Computed values

| crystal | space group | system | theory | remark | result |
|---|---|---|---|---|---|
| the aqueous reaction H3PO4 + [Si(O)(OSiH3)3]⁻ → [Si(O)(OSiH3)2(OP(O)(OH)2)]⁻ + SiH3(OH) | - | undissociated molecules at 1 mol/L in pure water, no explicit solvent | ωB97M-V/SMD//B3LYP-D4 | checked against only a few measurements | ΔG of reaction (25 °C) -66.1 kJ mol⁻¹; change in electronic energy on reaction -74.2 kJ mol⁻¹ |
| clean (-111)-oriented monoclinic ZrO2 surface | - | C atom (in C3H7O; bonded to 3 H and C; one of 2 alike) of reacted Ti(OiPr)4 (split into C9H21O3Ti (on O and Zr) and C3H7O (on Zr)), surface coverage 0.56 nm⁻² | HSE06 ΔSCF on r²SCAN+rVV10 geometries | not checked against measurements; other products may be lower | core-level C 1s binding-energy shift (relative to C bonded to 3 H and C in gaseous Ti(OiPr)4) -0.73 eV |
| NbSi2 | P6222 | interstitial Os | RPBE on r²SCAN geometries | not checked against measurements | Os defect formation energy (reference: elemental bulk Os) 2.97 eV |
| p(2×1)-O/W(110) (0.5 ML, threefold hollow) | - | surface W atom (bonded to O and 10 W, and to O of the adsorbate; 1.1 Å below the adsorbate-free surface's top heavy atom; one of 4 alike) beside reacted RuO4 (split into O2Ru (on W) and 2 × O (on W)), surface coverage 0.88 nm⁻² | r²SCAN on r²SCAN+rVV10 geometries | other products may be lower | atoms-in-molecules (AIM) charge on W in the ground state 0.80 e; q_Bader(W) with the core hole (hole charge included) 0.25 e; CLS_max − CLS_min for W 4f7/2 over like atoms (initial state) 0.23 eV |
| bare Cu(111) surface | - | ordered monolayer of the carboxylic acid C8H8O2 (R-COOH → RCOO* + ½ H2, R = benzyl) | optB88-vdW on rev-vdW-DF2 geometries | this kind of calculation missed its lab check | packing density with the lowest energy per molecule among 3.64, 4.55 and 5.21 4.55 molecules/nm² |
| ZnInGaO4 | R3m | point defect Ag_Zn, ordered host, 1×10²⁰ defects per cm³ in charge state +1, at 300 K, within the RTA, excluding free-carrier scattering | r²SCAN + T-matrix and Boltzmann transport | this method missed its lab check on dopants that give free carriers; the defect's scattering is probably a little low; the real, disordered material conducts heat much less well | 50% accumulation frequency of the lattice thermal conductivity 1.3 THz; phonon MFP at 50% thermal conductivity accumulation 220 nm |
| gas-phase dissociation Mg(EtCp)(OH) → Mg(OH) + EtCp | - | - | PBE0-D3(BJ)//ωB97X-D3(BJ) | not checked against measurements | bond dissociation energy at 0 K 3.31 eV |
| zinc-blende Si0.5Ge0.5 | - | B_Ge-Sb_Si, an ordered alloy, charge 0, C3v symmetry, local vibrational mode: the 3rd highest of 3, 2-fold degenerate, in a phonon gap | HSE06 at r²SCAN's lattice | its lab check passed, but had no case like this | vibrational wavenumber in the harmonic approximation using a cell with 64 sites and a single k point 292 cm⁻¹ |
| Pt2Al3 | P-3m1 | freestanding NW (wire axis ∥ [2-1-10], D = 0.98 nm), Al12Pt8 per period, 20 atoms in total | PBEsol on rescaled r²SCAN geometries | partly reconstructed from the ideal cut | electronic density of states at the Fermi energy, N(E_F) 0.461 states/(eV atom) |
| SiO2(101) (α-cristobalite, 4.9 single silanols/nm²) | - | reaction In-O-H* + SiH3(NiPr2) → In-O-SiH3* + HNiPr2 (next cycle's ligand exchange; following O-H* + InMe3 → O-InMe2* + CH4 and then O-InMe2* + H2O → O-InMe(OH)* + CH4 and then O-InMe(OH)* + H2O → O-In(OH)2* + CH4; the grafted In is bonded to one O and one OH of the surface), slab area 1.63 nm² per cell | r²SCAN+rVV10 | this method missed its lab check on barriers; a barrierless path may exist; a lower path may exist; the starting surface has a lower form | forward barrier from the adsorbed state 0.05 eV; TS energy relative to isolated reactants -0.55 eV |
| amorphous TeO2 network | - | reaction Te-O + NH3 → Te-NH2 + H-O of one molecule with one Te-O bond, mean value for 3 representative bonds | PBE0-D3(BJ) on r²SCAN+rVV10 geometries | barely checked against measurements; a learned potential made the glass; probably about 0.2 eV too low, to judge by coupled cluster on molecules; many such bonds gave no path; at some sites the attacked bond doesn't fully break; at some sites a higher saddle may lie on the way; at some sites it includes the molecule's move from another atom, where it may react more easily | E_act with respect to the molecule's most favorable state next to the bond 1.74 eV |
| uncoated wurtzite-phase ZnO (10-10) | - | ordered monolayer of the amine C6H7N (R-NH2 → RNH2*, R = phenyl) | r²SCAN+rVV10 on rev-vdW-DF2 geometries | not checked against measurements; a small difference, which magnifies errors | differential reaction energy per molecule from 2.39 to 2.98 molecules/nm² (negative = favorable) -1.6 eV; differential reaction energy per molecule from 2.98 to 3.98 molecules/nm² (negative = favorable) -1.4 eV |
| splitting of surface-bound Al(CH3)2Cl into surface-bound Al(CH3)2 and Cl on the Al/Ni-terminated (110) face of NiAl already carrying 7.5 CH3 adsorbates per square nanometer | - | cell cross-section 0.94 nm^2 | optB88-vdW//rev-vdW-DF2 | the same calculation in rev-vdW-DF2 missed its lab check on clean surfaces' barriers; the layer has a lower arrangement that the search missed; the barrier may be far too high, as the path may not begin at the reactant's lowest pose; the layer rearranges into a higher form than its reference, and a lower one may exist; it binds differently on the clean surface | ΔΔE_TS (covered − clean, each vs. gas phase) 1.13 eV |
| amorphous In-Ga-O with In:Ga = 3:1 | - | In atom (with a share of the trapped electrons; neighbours O at 2.10, 2.13, 2.17 and 2.20 Å; nearest metal Ga at 3.12 Å; 1.85 Å from the defect) at an O vacancy (charge 0; the missing O was bonded to 4 In; nearest metals In at 1.8 Å, In at 2.0 Å, In at 2.4 Å, In at 2.6 Å and In at 3.3 Å) | r²SCAN ΔSCF | not checked against measurements; a learned potential made the glass; it may ionize in a larger cell | ΔE_B(In 3d) with respect to the pristine-film In average -0.61 eV |
| short-circuited Rh(111)/Hf0.5Zr0.5O2(111)/Rh(111) capacitor with the film in the ferroelectric Pca2_1 phase | - | 6 cation planes thick, ordered alloy, fcc Rh strained to fit the film, abrupt single-domain model, polarization counted from cubic fluorite, with 1/2 O removed for each outermost cation at its top interface, polarized toward the top interface | r²SCAN+rVV10 | not checked against measurements | top-interface n-type SBH change from its stoichiometric value -0.29 eV |
| polar orthorhombic (Pca21) HfO2 with N on 1.56% of the anion sites and F on 1.56% of the anion sites | - | stress-free, Hf32O62NF cell, uniform polarization reversal with oxygen crossing the cation planes, through Pbcm | r²SCAN+rVV10 | this method missed its lab check; real films switch at far lower fields | E_c,int from the path's maximum slope, forward direction 19.3 MV/cm; intrinsic coercive field from the maximum slope of the switching path, backward 19.3 MV/cm |